an O vacancy near the interface of SiO2 on Si0.5Ge0.5(001) strained to Si, 0.9 Å into the Si0.5Ge0.5 from interface 1, total charge 0, reaction: Si-Si + H2 → Si-H + H-Si by r2SCAN (remark: one path at one site in one model; not checked against measurements) → saddle-point energy relative to the neutral site and H$_{2}$ at infinite separation 1.58 eV, energy of the reaction-path end point relative to the neutral site and H$_{2}$ at infinite separation -0.47 eV